Calculated properties

amorphous In-Zn oxide (In:Zn = 2:1), O atom (neighbours Zn at 2.12 Å (which has 4 O), In at 2.12 Å (6 O), In at 2.19 Å (6 O), In at 2.30 Å (6 O)), defect-free, quenched sample 6, 1 eV broadening, energy scale calibrated to ZnO's measured peak; r2SCAN with a full core hole (remark: such values missed their lab check; a learned potential made the glass); leading-edge position of the O K-edge XAS at σ_abs = 0.25 Mb 531.64 eV; intensity-weighted mean energy of the O K-edge absorption (528–548 eV) 538.14 eV; location of the 1st of 3 maxima in the O K-edge absorption cross-section 533.3 eV; O K-edge XAS peak position (peak 2 of 3) 537.4 eV; photon energy at the 3rd of 3 O K-edge absorption maxima 540.3 eV
a-In2O3, O atom (of a hydroxyl; neighbours In at 2.14 Å (which has 5 O), In at 2.28 Å (5 O), In at 2.34 Å (6 O); H at 1.027 Å; 1.03 Å from the defect) at interstitial H (charge +1; as a hydroxyl; nearest metals In at 2.6 Å, In at 2.7 Å, In at 2.7 Å, In at 2.9 Å and In at 2.9 Å), broadened by 1 eV, energy scale aligned to the experimental peak of ZnO; r2SCAN with half a core hole (remark: such values missed their lab check; a learned potential made the glass); leading-edge position of the O K-edge XAS at σ_abs = 0.25 Mb 532.98 eV; intensity-weighted mean energy of the O K-edge absorption (528–548 eV) 539.89 eV; location of the 1st of 2 maxima in the O K-edge absorption cross-section 534.7 eV; O K-edge XAS peak position (peak 2 of 2) 541.5 eV
amorphous InGaZnO_x (In/Ga/Zn molar ratio 2/1/3), O atom (neighbours Zn at 1.92 Å (which has 4 O), Zn at 2.02 Å (4 O), In at 2.16 Å (5 O), Zn at 2.16 Å (4 O); 2.25 Å from the defect) at an O vacancy (charge 0; the missing O was bonded to 3 In and 1 Zn; nearest metals In at 1.9 Å, Zn at 2.3 Å, In at 2.4 Å, In at 2.5 Å and Zn at 2.8 Å), broadened by 1 eV, energy scale aligned to the experimental peak of ZnO; r2SCAN with a full core hole (remark: such values missed their lab check; a learned potential made the glass; it may ionize in a larger cell); leading-edge position of the O K-edge XAS at σ_abs = 0.25 Mb 531.66 eV; intensity-weighted mean energy of the O K-edge absorption (528–548 eV) 538.34 eV; location of the 1st of 3 maxima in the O K-edge absorption cross-section 533.4 eV; O K-edge XAS peak position (peak 2 of 3) 535.0 eV; photon energy at the 3rd of 3 O K-edge absorption maxima 537.3 eV
amorphous In-Ga oxide (In:Ga = 2:1), O atom (neighbours Ga at 1.83 Å (which has 5 O), In at 2.03 Å (5 O), In at 2.14 Å (5 O)), defect-free, quenched sample 4, 1 eV broadening, energy scale calibrated to ZnO's measured peak; r2SCAN with a full core hole (remark: such values missed their lab check; a learned potential made the glass); leading-edge position of the O K-edge XAS at σ_abs = 0.25 Mb 532.03 eV; intensity-weighted mean energy of the O K-edge absorption (528–548 eV) 538.60 eV; location of the 1st of 4 maxima in the O K-edge absorption cross-section 534.4 eV; O K-edge XAS peak position (peak 2 of 4) 537.1 eV; photon energy at the 3rd of 4 O K-edge absorption maxima 540.5 eV; 4th peak energy in O K-XANES (of 4 peaks) 547.1 eV
amorphous In-Ga-Zn oxide (In:Ga:Zn = 1:2:1), mean spectrum of 8 random O atoms, defect-free, quenched sample 5, 1 eV broadening, energy scale calibrated to ZnO's measured peak; r2SCAN with a full core hole (remark: such values missed their lab check; a learned potential made the glass); leading-edge position of the O K-edge XAS at σ_abs = 0.25 Mb 532.34 eV; intensity-weighted mean energy of the O K-edge absorption (528–548 eV) 538.74 eV; O K-edge absorption peak energy (single peak) 534.5 eV
amorphous InGaZnO_x (In/Ga/Zn molar ratio 1/3/2), O atom (neighbours Zn at 1.98 Å (which has 4 O), Zn at 2.02 Å (5 O), Ga at 2.03 Å (5 O), In at 2.07 Å (4 O)), pristine structure from quench run 7, 1 eV line broadening, absolute energy scale set by the measured peak of ZnO; LAK with a full core hole on r2SCAN geometries (remark: such values missed their lab check; a learned potential made the glass); leading-edge position of the O K-edge XAS at σ_abs = 0.25 Mb 531.98 eV; intensity-weighted mean energy of the O K-edge absorption (528–548 eV) 538.80 eV; location of the 1st of 3 maxima in the O K-edge absorption cross-section 535.1 eV; O K-edge XAS peak position (peak 2 of 3) 538.4 eV; photon energy at the 3rd of 3 O K-edge absorption maxima 543.5 eV
amorphous In-Ga-Zn oxide (In:Ga:Zn = 2:2:1), O atom (neighbours Ga at 1.86 Å (which has 4 O), Zn at 1.95 Å (4 O), Zn at 1.97 Å (4 O)), defect-free, quenched sample 5, 1 eV broadening, energy scale calibrated to ZnO's measured peak; r2SCAN with half a core hole (remark: such values missed their lab check; a learned potential made the glass); leading-edge position of the O K-edge XAS at σ_abs = 0.25 Mb 532.24 eV; intensity-weighted mean energy of the O K-edge absorption (528–548 eV) 538.81 eV; location of the 1st of 2 maxima in the O K-edge absorption cross-section 535.6 eV; O K-edge XAS peak position (peak 2 of 2) 538.9 eV
amorphous In-Ga-O with In:Ga = 1:5, O atom (neighbours Ga at 1.75 Å (which has 4 O), Ga at 1.76 Å (4 O); 1.56 Å from the defect) at an O vacancy (charge +2; the missing O was bonded to 2 Ga; nearest metals Ga at 2.7 Å, Ga at 2.7 Å, Ga at 2.9 Å, Ga at 2.9 Å and Ga at 3.4 Å), broadened by 1 eV, energy scale aligned to the experimental peak of ZnO; LAK with a full core hole on r2SCAN geometries (remark: such values missed their lab check; a learned potential made the glass; includes a lasting rearrangement of the glass); leading-edge position of the O K-edge XAS at σ_abs = 0.25 Mb 531.46 eV; intensity-weighted mean energy of the O K-edge absorption (528–548 eV) 538.60 eV; location of the 1st of 4 maxima in the O K-edge absorption cross-section 533.5 eV; O K-edge XAS peak position (peak 2 of 4) 536.7 eV; photon energy at the 3rd of 4 O K-edge absorption maxima 542.6 eV; 4th peak energy in O K-XANES (of 4 peaks) 547.3 eV
amorphous InGaZnO4 (cooled at 3 K/ps), O atom (of a hydroxyl; neighbours Ga at 1.85 Å (which has 4 O), Ga at 2.14 Å (5 O); H at 0.992 Å; 0.99 Å from the defect) at interstitial H (charge +1; as a hydroxyl; nearest metals Ga at 2.3 Å, Ga at 2.6 Å, In at 2.8 Å, In at 3.1 Å and In at 3.1 Å), 1 eV broadening, energy scale calibrated to ZnO's measured peak; r2SCAN with half a core hole (remark: such values missed their lab check; a learned potential made the glass); leading-edge position of the O K-edge XAS at σ_abs = 0.25 Mb 533.47 eV; intensity-weighted mean energy of the O K-edge absorption (528–548 eV) 540.34 eV; location of the 1st of 2 maxima in the O K-edge absorption cross-section 535.1 eV; O K-edge XAS peak position (peak 2 of 2) 540.7 eV
amorphous In-Zn oxide (In:Zn = 1:3), O atom (neighbours Zn at 1.96 Å (which has 4 O), Zn at 2.01 Å (4 O), Zn at 2.12 Å (5 O), In at 2.13 Å (5 O)), defect-free, quenched sample 7, 1 eV broadening, energy scale calibrated to ZnO's measured peak; LAK with a full core hole on r2SCAN geometries (remark: such values missed their lab check; a learned potential made the glass); leading-edge position of the O K-edge XAS at σ_abs = 0.25 Mb 531.69 eV; intensity-weighted mean energy of the O K-edge absorption (528–548 eV) 538.21 eV; location of the 1st of 2 maxima in the O K-edge absorption cross-section 535.4 eV; O K-edge XAS peak position (peak 2 of 2) 544.3 eV
amorphous In-Zn-O with In:Zn = 1:2, O atom (neighbours Zn at 1.98 Å (which has 4 O), Zn at 2.10 Å (4 O), In at 2.11 Å (5 O), In at 2.15 Å (5 O)), pristine structure from quench run 6, 1 eV line broadening, absolute energy scale set by the measured peak of ZnO; r2SCAN with a full core hole (remark: such values missed their lab check; a learned potential made the glass); leading-edge position of the O K-edge XAS at σ_abs = 0.25 Mb 531.81 eV; intensity-weighted mean energy of the O K-edge absorption (528–548 eV) 538.28 eV; location of the 1st of 2 maxima in the O K-edge absorption cross-section 534.8 eV; O K-edge XAS peak position (peak 2 of 2) 537.7 eV
amorphous Ga-Zn-O with Ga:Zn = 2:1, O atom (neighbours Ga at 1.82 Å (which has 4 O), Ga at 1.89 Å (5 O), Ga at 2.00 Å (5 O)), pristine structure from quench run 4, 1 eV line broadening, absolute energy scale set by the measured peak of ZnO; r2SCAN with half a core hole (remark: such values missed their lab check; a learned potential made the glass); leading-edge position of the O K-edge XAS at σ_abs = 0.25 Mb 532.95 eV; intensity-weighted mean energy of the O K-edge absorption (528–548 eV) 539.37 eV; location of the 1st of 3 maxima in the O K-edge absorption cross-section 535.7 eV; O K-edge XAS peak position (peak 2 of 3) 539.9 eV; photon energy at the 3rd of 3 O K-edge absorption maxima 544.4 eV
amorphous InGaZnO_x (In/Ga/Zn molar ratio 2/3/1), O atom (neighbours Ga at 2.04 Å (which has 5 O), In at 2.13 Å (5 O), Ga at 2.17 Å (5 O), In at 2.18 Å (5 O)), quenched configuration 6, free of defects, after an energy-lowering rearrangement, broadening width 1 eV, measured ZnO peak used as the energy calibration standard; r2SCAN with half a core hole (remark: such values missed their lab check; a learned potential made the glass); leading-edge position of the O K-edge XAS at σ_abs = 0.25 Mb 531.85 eV; intensity-weighted mean energy of the O K-edge absorption (528–548 eV) 538.87 eV; location of the 1st of 2 maxima in the O K-edge absorption cross-section 533.7 eV; O K-edge XAS peak position (peak 2 of 2) 539.4 eV
amorphous In-Zn-O with In:Zn = 5:1, O atom (neighbours In at 2.03 Å (which has 5 O), In at 2.06 Å (5 O), In at 2.12 Å (5 O)), pristine structure from quench run 5, 1 eV line broadening, absolute energy scale set by the measured peak of ZnO; r2SCAN with half a core hole (remark: such values missed their lab check; a learned potential made the glass); leading-edge position of the O K-edge XAS at σ_abs = 0.25 Mb 531.40 eV; intensity-weighted mean energy of the O K-edge absorption (528–548 eV) 538.64 eV; location of the 1st of 3 maxima in the O K-edge absorption cross-section 533.6 eV; O K-edge XAS peak position (peak 2 of 3) 538.0 eV; photon energy at the 3rd of 3 O K-edge absorption maxima 543.4 eV
amorphous In-Zn oxide (In:Zn = 1:1), O atom (neighbours Zn at 1.94 Å (which has 4 O), In at 2.13 Å (5 O), In at 2.24 Å (5 O), In at 2.24 Å (6 O)), defect-free, quenched sample 6, 1 eV broadening, energy scale calibrated to ZnO's measured peak; LAK with a full core hole on r2SCAN geometries (remark: such values missed their lab check; a learned potential made the glass); leading-edge position of the O K-edge XAS at σ_abs = 0.25 Mb 531.57 eV; intensity-weighted mean energy of the O K-edge absorption (528–548 eV) 538.22 eV; location of the 1st of 4 maxima in the O K-edge absorption cross-section 533.5 eV; O K-edge XAS peak position (peak 2 of 4) 538.1 eV; photon energy at the 3rd of 4 O K-edge absorption maxima 540.6 eV; 4th peak energy in O K-XANES (of 4 peaks) 545.5 eV
amorphous Ga-Zn-O with Ga:Zn = 1:2, O atom (neighbours Ga at 1.81 Å (which has 4 O), Ga at 1.83 Å (4 O), Zn at 2.01 Å (4 O)), pristine structure from quench run 3, 1 eV line broadening, absolute energy scale set by the measured peak of ZnO; r2SCAN with half a core hole (remark: such values missed their lab check; a learned potential made the glass); leading-edge position of the O K-edge XAS at σ_abs = 0.25 Mb 532.84 eV; intensity-weighted mean energy of the O K-edge absorption (528–548 eV) 539.14 eV; location of the 1st of 2 maxima in the O K-edge absorption cross-section 535.9 eV; O K-edge XAS peak position (peak 2 of 2) 538.4 eV
amorphous In-Ga-Zn oxide (In:Ga:Zn = 5:1:6), random O atom, defect-free; r2SCAN with half a core hole (remark: such values missed their lab check; a learned potential made the glass); O K-edge onset (σ = 0.25 Mb, 1 eV broadening, calibrated to expt. ZnO peak, avg. of 56 sites) 531.56 eV; min E_onset of the O K edge (56 sites, σ_abs = 0.25 Mb, broadening 1 eV, aligned to exp. ZnO peak) 530.55 eV; max E_onset of the O K edge (56 sites, σ_abs = 0.25 Mb, broadening 1 eV, aligned to exp. ZnO peak) 532.51 eV; O K-edge NEXAFS onset scatter (1σ, N = 56 sites) 0.44 eV; average O K-edge NEXAFS onset energy (3 sites each bonded to 2 In and 1 Zn, 0.25 Mb cross-section criterion, 1 eV broadening, aligned using the experimental ZnO peak) 530.87 eV; average O K-edge NEXAFS onset energy (11 sites each bonded to 2 In and 2 Zn, 0.25 Mb cross-section criterion, 1 eV broadening, aligned using the experimental ZnO peak) 531.32 eV
amorphous Ga-Zn-O with Ga:Zn = 1:5, O atom (neighbours Ga at 1.81 Å (which has 4 O), Zn at 1.90 Å (4 O), Zn at 1.92 Å (4 O)), pristine structure from quench run 6, 1 eV line broadening, absolute energy scale set by the measured peak of ZnO; r2SCAN with half a core hole (remark: such values missed their lab check; a learned potential made the glass); leading-edge position of the O K-edge XAS at σ_abs = 0.25 Mb 532.48 eV; intensity-weighted mean energy of the O K-edge absorption (528–548 eV) 539.12 eV; location of the 1st of 2 maxima in the O K-edge absorption cross-section 537.5 eV; O K-edge XAS peak position (peak 2 of 2) 544.8 eV
amorphous In-Ga-Zn oxide (In:Ga:Zn = 3:1:1), O atom (of those within 4 Å) whose 1s level changes most at an O vacancy (charge +2); LAK with a full core hole on r2SCAN geometries (remark: such values missed their lab check; a learned potential made the glass; some sites aren't minima in HSE06; some sites include a lasting rearrangement of the glass); 4-site average of the K-shell photoabsorption threshold Eth of O in 3-fold In coordination (0.25 Mb crossing, 1 eV smearing, calibrated to the experimental ZnO peak position) 531.16 eV; 4-site average of the K-shell photoabsorption threshold Eth of O in 4-fold In coordination (0.25 Mb crossing, 1 eV smearing, calibrated to the experimental ZnO peak position) 531.12 eV; ⟨E_onset⟩ of the O K edge (mean of 5 sites coordinated to 1 In + 1 Ga + 1 Zn, σ_abs = 0.25 Mb, broadening 1 eV, aligned to exp. ZnO peak) 531.45 eV; centre of gravity of the oxygen K-edge absorption spectrum over 528–548 eV, with 1 eV broadening and calibration to the measured peak of ZnO, averaged across 34 sites 538.31 eV; center of gravity of the O K-edge absorption spectrum between 528 and 548 eV (broadened by 1 eV, calibrated against the measured peak of ZnO, lowest of 34 sites) 537.72 eV; O K-edge XANES centroid energy (max. of 34 sites, range 528–548 eV, broadening 1 eV, calibrated to the expt. ZnO peak) 538.81 eV
amorphous In-Ga-Zn oxide (In:Ga:Zn = 3:1:2), O atom (neighbours Ga at 1.82 Å (which has 4 O), Zn at 1.91 Å (4 O), In at 2.13 Å (6 O)), defect-free, quenched sample 7, 1 eV broadening, energy scale calibrated to ZnO's measured peak; LAK with a full core hole on r2SCAN geometries (remark: such values missed their lab check; a learned potential made the glass); leading-edge position of the O K-edge XAS at σ_abs = 0.25 Mb 532.13 eV; intensity-weighted mean energy of the O K-edge absorption (528–548 eV) 538.39 eV; location of the 1st of 2 maxima in the O K-edge absorption cross-section 534.4 eV; O K-edge XAS peak position (peak 2 of 2) 536.7 eV
amorphous In-Ga oxide (In:Ga = 1:1), O atom (neighbours Ga at 1.84 Å (which has 4 O), Ga at 1.86 Å (4 O), In at 2.16 Å (5 O); 3.61 Å from the defect) at an O vacancy (charge +2; the missing O was bonded to 1 In and 2 Ga; nearest metals Ga at 1.8 Å, In at 1.9 Å, Ga at 2.9 Å, Ga at 3.2 Å and In at 3.7 Å), 1 eV broadening, energy scale calibrated to ZnO's measured peak; r2SCAN with a full core hole (remark: such values missed their lab check; a learned potential made the glass); leading-edge position of the O K-edge XAS at σ_abs = 0.25 Mb 532.42 eV; intensity-weighted mean energy of the O K-edge absorption (528–548 eV) 538.82 eV; location of the 1st of 3 maxima in the O K-edge absorption cross-section 534.0 eV; O K-edge XAS peak position (peak 2 of 3) 537.2 eV; photon energy at the 3rd of 3 O K-edge absorption maxima 539.4 eV
amorphous Ga-Zn-O with Ga:Zn = 5:1, O atom (neighbours Ga at 1.85 Å (which has 4 O), Ga at 2.02 Å (4 O), Ga at 2.06 Å (5 O), Ga at 2.13 Å (6 O)), pristine structure from quench run 8, 1 eV line broadening, absolute energy scale set by the measured peak of ZnO; r2SCAN with half a core hole (remark: such values missed their lab check; a learned potential made the glass); leading-edge position of the O K-edge XAS at σ_abs = 0.25 Mb 533.19 eV; intensity-weighted mean energy of the O K-edge absorption (528–548 eV) 539.24 eV; location of the 1st of 3 maxima in the O K-edge absorption cross-section 535.1 eV; O K-edge XAS peak position (peak 2 of 3) 539.1 eV; photon energy at the 3rd of 3 O K-edge absorption maxima 542.1 eV
amorphous InGaZnO_x (In/Ga/Zn molar ratio 5/1/3), O atom (neighbours In at 2.06 Å (which has 4 O), In at 2.21 Å (6 O), In at 2.24 Å (5 O), In at 2.25 Å (6 O); 2.52 Å from the defect) at an O vacancy (charge +2; the missing O was bonded to 3 In and 1 Zn; nearest metals Zn at 2.2 Å, In at 2.4 Å, In at 2.5 Å, In at 2.6 Å and In at 3.0 Å), broadened by 1 eV, energy scale aligned to the experimental peak of ZnO; r2SCAN with half a core hole (remark: such values missed their lab check; a learned potential made the glass); leading-edge position of the O K-edge XAS at σ_abs = 0.25 Mb 531.17 eV; intensity-weighted mean energy of the O K-edge absorption (528–548 eV) 538.52 eV; location of the 1st of 4 maxima in the O K-edge absorption cross-section 533.3 eV; O K-edge XAS peak position (peak 2 of 4) 537.5 eV; photon energy at the 3rd of 4 O K-edge absorption maxima 540.2 eV; 4th peak energy in O K-XANES (of 4 peaks) 546.2 eV
amorphous In-Ga-O with In:Ga = 1:2, O atom (neighbours Ga at 1.86 Å (which has 4 O), In at 2.02 Å (4 O), In at 2.34 Å (5 O); 1.7 Å from the defect) at an O vacancy (charge +2; the missing O was bonded to 2 In and 1 Ga; nearest metals In at 1.6 Å, Ga at 2.6 Å, In at 2.6 Å, Ga at 3.1 Å and Ga at 3.6 Å), broadened by 1 eV, energy scale aligned to the experimental peak of ZnO; r2SCAN with a full core hole (remark: such values missed their lab check; a learned potential made the glass; includes a lasting rearrangement of the glass); leading-edge position of the O K-edge XAS at σ_abs = 0.25 Mb 531.05 eV; intensity-weighted mean energy of the O K-edge absorption (528–548 eV) 538.41 eV; location of the 1st of 2 maxima in the O K-edge absorption cross-section 532.3 eV; O K-edge XAS peak position (peak 2 of 2) 541.6 eV
amorphous In-Ga-Zn oxide (In:Ga:Zn = 2:1:2), O atom (neighbours Ga at 1.89 Å (which has 5 O), Ga at 1.92 Å (5 O), In at 2.17 Å (5 O)), defect-free, quenched sample 6, 1 eV broadening, energy scale calibrated to ZnO's measured peak; r2SCAN with half a core hole (remark: such values missed their lab check; a learned potential made the glass); leading-edge position of the O K-edge XAS at σ_abs = 0.25 Mb 531.72 eV; intensity-weighted mean energy of the O K-edge absorption (528–548 eV) 539.02 eV; location of the 1st of 4 maxima in the O K-edge absorption cross-section 534.6 eV; O K-edge XAS peak position (peak 2 of 4) 537.1 eV; photon energy at the 3rd of 4 O K-edge absorption maxima 540.0 eV; 4th peak energy in O K-XANES (of 4 peaks) 546.7 eV
a-Ga2O3, O atom (neighbours Ga at 1.88 Å (which has 4 O), Ga at 1.93 Å (4 O), Ga at 1.94 Å (5 O); 2.36 Å from the defect) at an O vacancy (charge 0; the missing O was bonded to 3 Ga; nearest metals Ga at 1.5 Å, Ga at 1.6 Å, Ga at 2.1 Å, Ga at 3.2 Å and Ga at 3.4 Å), broadened by 1 eV, energy scale aligned to the experimental peak of ZnO; r2SCAN with a full core hole (remark: such values missed their lab check; a learned potential made the glass); leading-edge position of the O K-edge XAS at σ_abs = 0.25 Mb 532.06 eV; intensity-weighted mean energy of the O K-edge absorption (528–548 eV) 538.76 eV; location of the 1st of 4 maxima in the O K-edge absorption cross-section 534.8 eV; O K-edge XAS peak position (peak 2 of 4) 536.2 eV; photon energy at the 3rd of 4 O K-edge absorption maxima 538.0 eV; 4th peak energy in O K-XANES (of 4 peaks) 540.2 eV
amorphous InGaZnO_x (In/Ga/Zn molar ratio 4/1/1), O atom (of a hydroxyl; neighbours In at 2.20 Å (which has 6 O), In at 2.21 Å (6 O), In at 2.38 Å (5 O); H at 0.967 Å; 0.97 Å from the defect) at interstitial H (charge +1; as a hydroxyl; nearest metals In at 2.6 Å, In at 2.7 Å, In at 2.7 Å, In at 3.0 Å and In at 3.1 Å), broadened by 1 eV, energy scale aligned to the experimental peak of ZnO; r2SCAN with a full core hole (remark: such values missed their lab check; a learned potential made the glass); leading-edge position of the O K-edge XAS at σ_abs = 0.25 Mb 533.26 eV; intensity-weighted mean energy of the O K-edge absorption (528–548 eV) 538.82 eV; location of the 1st of 2 maxima in the O K-edge absorption cross-section 535.1 eV; O K-edge XAS peak position (peak 2 of 2) 537.9 eV
amorphous InGaZnO_x (In/Ga/Zn molar ratio 2/1/1), O atom (neighbours Ga at 1.88 Å (which has 4 O), Zn at 1.98 Å (4 O), Zn at 2.15 Å (5 O), In at 2.23 Å (6 O)), pristine structure from quench run 8, 1 eV line broadening, absolute energy scale set by the measured peak of ZnO; r2SCAN with half a core hole (remark: such values missed their lab check; a learned potential made the glass); leading-edge position of the O K-edge XAS at σ_abs = 0.25 Mb 532.18 eV; intensity-weighted mean energy of the O K-edge absorption (528–548 eV) 539.01 eV; location of the 1st of 3 maxima in the O K-edge absorption cross-section 534.6 eV; O K-edge XAS peak position (peak 2 of 3) 538.7 eV; photon energy at the 3rd of 3 O K-edge absorption maxima 541.3 eV
amorphous Ga-Zn-O with Ga:Zn = 1:1, O atom (neighbours Ga at 1.80 Å (which has 4 O), Ga at 1.84 Å (4 O), Zn at 1.96 Å (4 O)), pristine structure from quench run 5, 1 eV line broadening, absolute energy scale set by the measured peak of ZnO; LAK with a full core hole on r2SCAN geometries (remark: such values missed their lab check; a learned potential made the glass); leading-edge position of the O K-edge XAS at σ_abs = 0.25 Mb 532.57 eV; intensity-weighted mean energy of the O K-edge absorption (528–548 eV) 538.98 eV; location of the 1st of 2 maxima in the O K-edge absorption cross-section 535.3 eV; O K-edge XAS peak position (peak 2 of 2) 540.2 eV